Simulation summary

formula	case	method	remark	result
α-cristobalite SiO2(101) with a single-silanol density of 4.9 nm⁻²	band of the bend of OH bonded to Si (the highest in wavenumber of 3 such; one mode per cell) at the reacting site before the step O-Ru(C5H5)(CO)2* + H2O → O-Ru(OH)(CO)2* + CpH (earlier: RuCpEt(CO)2 binds at O-H and loses Et as C2H6), cell area 1.6 nm²	GGA-PBEsol	not checked against measurements	surface-normal component of the infrared intensity per cell 45 km/mol
clean, distorted cubic TaN(100) surface	intact adsorbed MoCl5, 0.65 nm⁻² coverage	r²SCAN on r²SCAN+rVV10 geometries	the thin slab distorts; the surface is metastable, as it has a lower form; may be in another magnetic state	work function (WF) of the surface with the adsorbed species 4.81 eV
bare β-Si3N4(0001)	Si atom (in C2H7Si; bonded to H and 2 C, and to N of the surface) of reacted SiHMe3 (split into C2H7Si (on N and Si) and CH3 (on Si)), coverage 0.67 per nm²	PBEsol ΔSCF on r²SCAN+rVV10 geometries	not checked against measurements; the surface is metastable, as it has a lower form; other products may be lower	core-level Si 2p3/2 binding-energy shift (relative to Si bonded to H and 3 C in gaseous SiHMe3) 1.20 eV
first transition state for Si–O bond cleavage in SiF3-OSiH3 (SiO2 cluster model) by H3PO4 in water	6 further explicit waters, etchant at 1 mol/L, associative path; at this point: Si-O forms	B3LYP-D4/C-PCM	-	Si–O distance to the leaving group 1.590 Å; magnitude of the imaginary vibrational frequency 90 cm⁻¹; Si-O distance (forming bond) 2.297 Å; angle between the forming bond and the leaving-group bond 85 degrees
a single Sn adatom on 4H-SiC(0001), with one H on each top Si atom	-	r²SCAN+rVV10	-	shortest distance to an H atom at the most stable adsorption site 2.07 Å; adatom z coordinate at its ground-state site, with the clean surface's topmost atom at z = 0 2.05 Å; q_Bader at the most stable adsorption site 0.04 e; adatom local spin magnetic moment, magnitude, by Hirshfeld analysis at the energetically most favourable site 1.70 μ_B
bare bixbyite Y2O3(111)	O atom (in C5HF6O2; bonded to C, and to 2 Y of the surface) of reacted hexafluoroacetylacetone (enol) (split into C5HF6O2 (on Y) and H (on O)), coverage 0.52 per nm²	r²SCAN on r²SCAN+rVV10 geometries	other products may be lower	ground-state Bader charge of O -1.23 e
Ir(111)-(2×2) with 0.25 ML of O in fcc sites	surface Ir atom (bonded to 9 Ir, and to Cl of the adsorbate; 1.2 Å below the adsorbate-free surface's top heavy atom; one of 3 alike) beside reacted WOCl4 (split into Cl3OW (on Ir and O) and Cl (on Ir)), 0.98 nm⁻² coverage	r²SCAN on r²SCAN+rVV10 geometries	other products may be lower	ground-state Bader charge of Ir 0.14 e; q_Bader(Ir) with the core hole (hole charge included) -0.03 e; spread of the Ir 4f7/2 initial-state shifts across like atoms (highest minus lowest) 0.22 eV
gallium mononitride	F_i-Mn_Ga, charge +2, spin 1/2, about Cs symmetry, nucleus: Ga with 4 N at 1.93 to 2.00 Å, 3.21 Å from the atom with the most spin, mean of 2 alike	r²SCAN on HSE06 geometries	may be spin-contaminated	⁶⁹Ga nuclear quadrupole coupling eQV_zz/h 19.2 MHz; N↑ − N↓ in the atom's Voronoi cell 0.004 electrons